Calculated properties

Crystal; Space group; System; Method; Result
monoclinic Ag₄Ge₂S₄SeTe; Cm; (001) biaxial strain, ε = -1%; PET-MAD-S 1.6 (machine-learned potential); volume per atom 24.2 Å³/atom
orthorhombic GaIn₂S; Cmcm; -; PBEsol; volume per atom 21.9 Å³/atom
Cd2WNbN4; P-6m2; at 2.5 GPa; PBEsol; "power reflection coefficient at 589 nm 34.21 %; index of refraction at 589 nm 3.369; Im(ñ) at 589 nm 1.181; index of refraction at 193 nm 2.416; Im(ñ) at 193 nm 2.451"
tetragonal Ba₂IrO₄; I4/mmm; (001) biaxial strain, ε = +2%; HSE06; "density of states within about 0.2 eV of the Fermi energy 0.435 states/eV per atom; strain energy 11.04 meV atom⁻¹; mean in-plane stress (negative in compression) 5.387 GPa"